Pt3CuAl2 in #156 by DFT-PBEsol => elastic constant C33 326.0 GPa, elastic constant C44 36.91 GPa, Poisson's ratio (Voigt–Reuss–Hill average) 0.368, longitudinal wave velocity of the polycrystalline aggregate 4.323 km s⁻¹, isotropic aggregate V_S 1.976 km s⁻¹, θ_D from the mean sound velocity 272.0 K